RhPSe in No. 198, hydrogen interstitial
functional: HSE06
(+1/−1) defect level above the top of the valence band: 1.19 eV
(+1/−1) defect level below the bottom of the conduction band: 0.66 eV

HfTiO4 in No. 13, niobium atom occupying a titanium lattice site
functional: r2SCAN with HSE06 band edges
remark: further charges may be stable
(+1/0) defect level above the top of the valence band: 4.06 eV
donor ionization energy (+1/0): 0.77 eV

GaNbO4 in No. 12, missing oxygen atom, site 4i at 0.14 0 0.02
functional: DD-RSH-CAM
(−1/−2) defect level above the top of the valence band: 5.61 eV
(−1/−2) defect level below the bottom of the conduction band: 0.89 eV

rhombohedral LaAlO3 in No. 167, nitrogen atom occupying an oxygen lattice site next to a strontium atom occupying a lanthanum lattice site
functional: HSE06
remark: N_O–Sr_La(+6) may not be converged; N_O–Sr_La(+5) may not be converged
(+6/+5) defect level above the top of the valence band: 0.02 eV
(+6/+5) defect level below the bottom of the conduction band: 5.44 eV